DFT results

Task: estimate the HSE06 hybrid DFT result for GaNaCs2F6 [I-4, no. 82].
Answer: theoretical smallest direct band-gap energy E_g,dir 7.78 eV

Q: What does HSE06 hybrid DFT give for TlPtHfLi [F-43m, no. 216]?
A: The theoretical smallest direct band-gap energy E_g,dir is 2.24 eV.